Simulation summary

ωB97M-V//ωB97X-D3(BJ) gives gaseous Ti(OMe)4(OMe2) (name: (dimethyl ether)tetramethoxotitanium) (remark: not checked against measurements) an ionization energy without geometry relaxation of 9.30 eV, an IP_ad of 8.14 eV, an electron affinity E(optimized neutral) − E(optimized anion) of 0.51 eV and an anion VDE of 1.25 eV.
PBE0-D3(BJ)//ωB97X-D3(BJ) predicts that gaseous WOCl4(thf) (name: tetrachlorooxo(tetrahydrofuran)tungsten) (remark: not checked against measurements) has an ionization energy without geometry relaxation of 10.06 eV, an IP_ad of 9.39 eV, an E(neutral) − E(anion) with both at the neutral equilibrium geometry of 2.89 eV, an electron affinity E(optimized neutral) − E(optimized anion) of 3.14 eV and an anion VDE of 3.36 eV.
r²SCAN-D4//ωB97X-D3(BJ) predicts that gaseous Ti(tBu)(OMe)3 (name: (tert-butyl)trimethoxotitanium) (remark: not checked against measurements) has an ionization energy without geometry relaxation of 7.49 eV, an IP_ad of 6.74 eV, an electron affinity E(optimized neutral) − E(optimized anion) of 0.01 eV and an anion VDE of 0.68 eV.
CCSD(T)//ωB97X-D3(BJ) gives gaseous SeMePh (name: methyl(phenyl)selenium) (remark: not checked against measurements) an ionization energy without geometry relaxation of 7.86 eV and an IP_ad of 7.79 eV.